formula; symmetry; system; functional; remark; result
monoclinic As₂Se₃ (arsenic selenide); C2/m; tin on the selenium site (Sn_Se), on the 4i site with 3 As neighbours at a mean 2.64 Å; r²SCAN+rVV10 with HSE06 band edges; this method missed its lab check; "transition level above valence band (0/-2) 0.59 eV; transition level below conduction band (0/-2) 0.47 eV"
a-Ga-Zn-O (Ga:Zn = 1:5) containing an O_i defect; -; at a site where it rests at charge 0 as a peroxide ion, with O bonded to Zn at 1.90 Å, Zn at 1.97 Å, and O bonded to Zn at 2.07 Å, Zn at 2.08 Å; DFT (r2SCAN); "a learned potential made the glass; not checked against measurements, and a related check on crystals missed; one site in one model"; transition level above valence band (0/-2) 0.41 eV
monoclinic HfO2; P21/c; Mo on Hf's site, net spin 2 μB at charge 0 and 3 μB at charge -1; HISS; this method missed its lab check; "transition level above valence band (0/-1) 4.40 eV; transition level below conduction band (0/-1) 2.18 eV"
GaAl7N8; Cm; Si on Ga's site, an ordered alloy; HSE06 + a hydrogenic model with r²SCAN's band mass; "the host's gap may be too narrow; this method missed its lab check"; "transition level above valence band (+1/0) 5.17 eV; transition level below conduction band (+1/0) 0.06 eV"
Al_Hf point defect in suspended monolayer 1T-HfS₂; -; -; dielectric-dependent range-separated hybrid r²SCAN; "depends on the cell's size; one charge is never the lowest in HSE06 (negative U); such values missed their lab check"; "transition level above valence band (+1/0) 0.90 eV; transition level below conduction band (+1/0) 2.15 eV; transition level relative to the vacuum level (+1/0) -6.59 eV; transition level above valence band (0/-1) 0.67 eV; transition level below conduction band (0/-1) 2.38 eV; transition level relative to the vacuum level (0/-1) -6.82 eV"
tetragonal PTO; P4mm; arsenic interstitial (Asᵢ); DD-RSH-CAM; "a lower state may be missing; an unsure finite-size correction; this method missed its lab check"; "transition level above valence band (+5/+3) 1.16 eV; transition level below conduction band (+5/+3) 2.72 eV"
β-gallium(III) oxide; C2/m; carbon interstitial (Cᵢ), net spin 1 μB at charge +1 and 0 μB at charge 0, in a metastable form at charge +1; DD-r²SCAN; one charge is never the lowest (negative U); "transition level above valence band (+1/0) 3.58 eV; transition level below conduction band (+1/0) 1.96 eV"
monoclinic WO₃ (tungsten(VI) oxide); P2₁/c; chlorine on the oxygen site (Cl_O), on the 4e site with 2 W neighbours at a mean 1.97 Å; HSE06 + a hydrogenic model with r²SCAN's band mass; "the host's gap is unsure; this method missed its lab check"; "transition level above valence band (+1/0) 3.10 eV; transition level below conduction band (+1/0) 0.01 eV"